First-principles data

| Compound | Space group | Case | Functional | Remark | Result |
|---|---|---|---|---|---|
| Mg₂Hf₄CN | P3̄m1, #164 | - | GGA-PBEsol | - | elastic constant C33 192.4 GPa; elastic constant C44 42.72 GPa; Hill-averaged Poisson ratio 0.252; longitudinal acoustic velocity (polycrystalline average) 4.583 km s⁻¹; shear sound speed (polycrystalline) 2.638 km s⁻¹; Debye temperature ΘD from the average sound velocity 336.5 K |
| Lu2B | R-3m | on the lattice of Gd2B | SevenNet-l3i5 (machine-learned potential) | without LO-TO splitting | highest Γ-point phonon frequency 331 cm⁻¹ |
| CaSn2As | P4/mmm | - | LAK | doubtful: it includes the strain energy of another functional's geometry | enthalpy of formation -0.19 eV atom⁻¹ |
| FeAu₂Sb | I4/mmm, #139 | - | r²SCAN | not the ground state | volume 18.2 Å3/atom |